{"formula": "FeS6F2", "sg": "P-1", "case": "AFM, alternating (100) planes", "xc": "r2SCAN0", "net magnetization [Bohr magnetons per atom]": 0.00}
{"formula": "magnesium cadmium mercury oxide Mg2CdHg3O6", "sg": "C2/m", "xc": "PBEsol", "remark": "without LO-TO splitting", "highest optical phonon frequency at Γ [cm⁻¹]": 656}
{"formula": "CrN", "sg": "I4/mmm", "xc": "MVS", "net magnetization [Bohr magnetons per atom]": 0.00}
{"formula": "GaAl5P5As", "sg": "P3m1", "case": "ε_biax = -3.6% in the (0001) plane", "xc": "HSE06", "calculated bandgap energy [eV]": 1.44}
{"formula": "Nb-Cu-Ni-Al compound Nb8CuNi3Al12", "sg": "R-3m", "xc": "BEEF-vdW", "calculated bandgap energy [eV]": 0.00}
{"formula": "Rh-Pd-Cu compound RhPd3Cu4", "sg": "I4/mmm", "xc": "r2SCAN", "volume [Å^3/atom]": 13.1}
{"formula": "potassium lithium lanthanum bromide KLi2LaBr6", "sg": "R3", "xc": "MACE-MPA-0 (machine-learned potential)", "lowest q = 0 optical phonon frequency ν_opt (minus sign if imaginary) [cm⁻¹]": 34.34}
{"formula": "Au-Ag-In compound Au4Ag2In3", "sg": "C2/m", "xc": "rVV10", "remark": "doubtful: it includes the strain energy of another functional's geometry", "formation energy [eV per atom]": -0.05}
{"formula": "barium hafnium iron oxide Ba2HfFeO6", "sg": "Fm-3m", "xc": "CHGNet 0.3.0 (machine-learned potential)", "volume [Å^3/atom]": 14.1}
{"formula": "La-Pd-Sn compound LaPdSn4", "sg": "Cmcm", "xc": "PBEsol", "formation energy [eV per atom]": -0.58}
{"formula": "MgBe4SSe4", "sg": "R3m", "xc": "HSE06", "volume [Å^3/atom]": 18.1}
{"formula": "Au2CdSiS2Se2", "sg": "Fmm2", "xc": "HSE06", "remark": "doubtful", "hole eff. mass (directional harmonic avg.) [mₑ]": 0.529}
{"formula": "Cd5OTe4", "sg": "I-4m2", "case": "-3.6% uniaxial strain along [001]", "xc": "GW (G0W0 from r2SCAN)", "calculated bandgap energy [eV]": 1.36}
{"formula": "Cd3Sn2SeTe4", "sg": "R3m", "xc": "r2SCAN+rVV10", "remark": "doubtful: the cell's symmetry or starting geometry may have kept it from a lower structure", "D(E) averaged from about 0.2 eV below to about 0.2 eV above EF [states/eV per atom]": 0.185}
{"formula": "orpiment (As2S3)", "sg": "P21/c", "case": "-2% biaxial strain in the (010) plane", "measured": "unstrained As2S3 (phase not stated): smallest direct gap 2.9 eV (single crystal, 10 K, strong direct-transition edge, optical absorption)", "xc": "r2SCAN+D3(BJ)", "calculated minimum vertical band gap [eV]": 2.299}
{"formula": "In2Al4As5P", "sg": "P3m1", "xc": "r2SCAN", "hole eff. mass (directional harmonic avg.) [mₑ]": 0.265, "Voigt–Reuss–Hill shear modulus [GPa]": 38.51, "E_VRH [GPa]": 97.86, "elastic stiffness constant C11 [GPa]": 126.4, "elastic stiffness constant C12 [GPa]": 48.20}
{"formula": "PdSe2", "sg": "Pnnm", "xc": "HSE06+D3(BJ)", "D(E) averaged from about 0.2 eV below to about 0.2 eV above EF [states/eV per atom]": 0.400}
{"formula": "Al4BN4P", "sg": "R3m", "case": "at 1 GPa", "xc": "PET-OMAD-S (machine-learned potential)", "volume [Å^3/atom]": 10.8}
{"formula": "hafnium niobium zirconium sulfide HfNbZrS6", "sg": "R3", "xc": "LDA", "remark": "doubtful: it includes the strain energy of another functional's geometry", "formation energy [eV per atom]": -1.46}
{"formula": "Ir-Mg-Zn-Hf compound Ir4MgZnHf2", "sg": "I4/mmm", "xc": "PBEsol", "D(E) averaged from about 0.2 eV below to about 0.2 eV above EF [states/eV per atom]": 0.183}
{"formula": "yttrium nickel phosphide YNi2P2", "sg": "Fddd", "case": "keeping the YNi2B2 lattice", "xc": "HSE06", "calculated bandgap energy [eV]": 0.00}
{"formula": "indium bismuth selenide In2BiSe", "sg": "Fd-3m", "xc": "PBEsol", "formation energy [eV per atom]": -0.16}
{"formula": "lead tin magnesium sulfide Pb2Sn2MgS5", "sg": "R3m", "case": "at 2 GPa", "xc": "PBEsol", "D(E) averaged from about 0.2 eV below to about 0.2 eV above EF [states/eV per atom]": 0.032}
{"formula": "Cu2Sn3Pb", "sg": "Pn-3m", "xc": "PET-OMat-S (machine-learned potential)", "vL (polycrystal) [km/s]": 3.125, "transverse wave speed cT in a polycrystalline solid [km/s]": 1.378, "Debye temperature ΘD from the average sound velocity [K]": 161.7}